First-principles data

Compound & Space group & Case & Theory & Remark & Result \\
\hline
Au$_{8}$Ag$_{3}$ & C2/m, monoclinic & +1.5% (001) biaxial strain & DFT (r2SCAN) & - & energy difference ΔE with respect to the unstrained lattice 2.477 meV atom⁻¹; mean in-plane normal stress in the tension-positive convention 1.167 GPa \\
Cu$_{2}$CdGeSe$_{2}$Te$_{2}$ & Fmm2, orthorhombic & -2.4% [100] uniaxial strain, lateral dimensions fixed & PET-OMat-S (machine-learned potential) & - & energy difference ΔE with respect to the unstrained lattice 4.199 meV atom⁻¹; uniaxial stress σ (positive in tension) -2.107 GPa \\
Rh5Co & P-3m1 & +1% biaxial strain in the (0001) plane, other dimensions held & MACE-MPA-0 (machine-learned potential) & - & energy difference ΔE with respect to the unstrained lattice 5.511 meV atom⁻¹; mean in-plane normal stress in the tension-positive convention 6.196 GPa \\
Mg$_{6}$Si$_{2}$NF & Fm$\bar{3}$m, cubic & -0.8% (111) biaxial strain & TPSS & - & energy difference ΔE with respect to the unstrained lattice 0.996 meV atom⁻¹; mean in-plane normal stress in the tension-positive convention -1.199 GPa \\
Na2SrBe2F8 & R-3m & +2.4% shear strain between [11-20] and [1-100] & DFT (r2SCAN) & - & energy difference ΔE with respect to the unstrained lattice -6.488 meV atom⁻¹; shearing stress (τ) 0.446 GPa \\
NbAu$_{2}$ & P6/mmm, hexagonal & +3% (0001) biaxial strain & PET-OMAD-S (machine-learned potential) & - & energy difference ΔE with respect to the unstrained lattice 37.35 meV atom⁻¹; mean in-plane normal stress in the tension-positive convention 11.02 GPa \\
bcc Ag & - & under uniaxial strain of +3.6% in the [001] direction & OFR2 & doubtful & energy difference ΔE with respect to the unstrained lattice -5.379 meV atom⁻¹ \\
SrGa$_{2}$ & P6/mmm, hexagonal & under uniaxial strain of +4.5% in the [1$\bar{1}$00] direction & MACE-MPA-0 (machine-learned potential) & - & energy difference ΔE with respect to the unstrained lattice 13.34 meV atom⁻¹; uniaxial stress σ (positive in tension) 3.415 GPa \\
Na$_{2}$AgTl$_{3}$S$_{6}$ & C2/m, monoclinic & +2.25% (001) biaxial strain & SCAN+rVV10 & - & energy difference ΔE with respect to the unstrained lattice 6.569 meV atom⁻¹; mean in-plane normal stress in the tension-positive convention 2.265 GPa \\
NaCaIrH$_{6}$ & P4/nmm, tetragonal & +1.6% (001) biaxial strain & DFT (r2SCAN) & - & energy difference ΔE with respect to the unstrained lattice 1.497 meV atom⁻¹; mean in-plane normal stress in the tension-positive convention 1.558 GPa \\
Cu$_{4}$Hg$_{2}$SiGeS$_{4}$Se$_{4}$ & P1, triclinic & -0.8% (010) biaxial strain & DFT (PBEsol) & - & energy difference ΔE with respect to the unstrained lattice 1.179 meV atom⁻¹; mean in-plane normal stress in the tension-positive convention -1.064 GPa \\
γ-TaNO & - & +1.6% (100) biaxial strain & MACE-MPA-0 (machine-learned potential) & - & energy difference ΔE with respect to the unstrained lattice 6.889 meV atom⁻¹; mean in-plane normal stress in the tension-positive convention 4.958 GPa \\
Rb$_{2}$KAg$_{3}$Sb$_{2}$ & R$\bar{3}$m, rhombohedral & +1% (10$\bar{1}$0) biaxial strain & DFT (PBEsol) & - & energy difference ΔE with respect to the unstrained lattice 0.529 meV atom⁻¹; mean in-plane normal stress in the tension-positive convention 0.277 GPa \\
SrCaPd$_{2}$O$_{6}$ & Amm2, orthorhombic & -2.4% [010] uniaxial strain, lateral dimensions fixed & MACE-MPA-0 (machine-learned potential) & - & energy difference ΔE with respect to the unstrained lattice 5.590 meV atom⁻¹; uniaxial stress σ (positive in tension) -6.263 GPa \\
Hf$_{3}$SSe$_{3}$Te$_{2}$ & Cm, monoclinic & -1.6% (100) biaxial strain & r²SCAN+D3(BJ) & - & energy difference ΔE with respect to the unstrained lattice 3.194 meV atom⁻¹; mean in-plane normal stress in the tension-positive convention -1.134 GPa \\
LaYO$_{2}$Te & I4mm, tetragonal & -0.8% (001) biaxial strain & SevenNet-0 (machine-learned potential) & - & energy difference ΔE with respect to the unstrained lattice 1.268 meV atom⁻¹; mean in-plane normal stress in the tension-positive convention -1.209 GPa \\